| Formula | System | Functional | Remark | 0 K thermochemical limit for the reaction [eV] |
|---|---|---|---|---|
| gas-phase ion-pair formation e⁻ + CH2NH2 → CH2=NH⁺ + H⁻ + e⁻ | parent molecule: aminomethyl radical | CCSD(T)//ωB97X-D3(BJ) | not checked against measurements | 10.72 |
| gas-phase ion-pair formation e⁻ + VO(OMe) → VO⁺ + OCH3⁻ + e⁻ | - | B2GP-PLYP-D3(BJ)//ωB97X-D3(BJ) | not checked against measurements | 9.72 |
| the gas-phase dissociative ionization e⁻ + GaH(OEt) → Ga(OEt) + H⁺ + 2 e⁻ | - | CCSD(T)//ωB97X-D3(BJ) | not checked against measurements | 14.62 |
| the gas-phase dissociative electron attachment e⁻ + Al(dmae) → Al + dmae⁻ | dmae: 2-dimethylaminoethoxo | B2GP-PLYP-D3(BJ)//ωB97X-D3(BJ) | not checked against measurements | 3.56 |
| dissociative electron ionisation of an isolated NHBr2 molecule giving neutral NBr2, H⁺ and 2 outgoing electrons | - | B2GP-PLYP-D3(BJ)//ωB97X-D3(BJ) | not checked against measurements | 17.01 |
| electron-impact production of N⁺ from gaseous AsN with neutral As and 2 free electrons in the final state | parent molecule: arsenic mononitride | r²SCAN-D4//ωB97X-D3(BJ) | - | 19.42 |
| gas-phase dissociative electron attachment e⁻ + TiCp(OH) → TiCp⁻ + OH | - | B2GP-PLYP-D3(BJ)//ωB97X-D3(BJ) | not checked against measurements; a ground state's spin is unsure | 5.09 |
| gas-phase dissociative ionization e⁻ + PH2(tBu) → PH(tBu)⁺ (rearranged) + H + 2 e⁻ | - | r²SCAN-D4//ωB97X-D3(BJ) | not checked against measurements | 9.92 |